Calculated properties

hexagonal As2VZr (P63mc)
functional: HSE06
remark: not the ground state
net magnetic moment: 0.64 μB per atom

trigonal Mo2S3Te3Zr (P3m1), in the Hf2ZrS3Te3 lattice
functional: v2-sregTM
net magnetic moment: 0.24 μB per atom

orthorhombic AlGa2Mn3 (Cmmm)
functional: r2SCAN+rVV10
net magnetic moment: 1.38 μB per atom

tetragonal AuCoSr4 (P4/mmm)
functional: rev-vdW-DF2
net magnetic moment: 0.02 μB per atom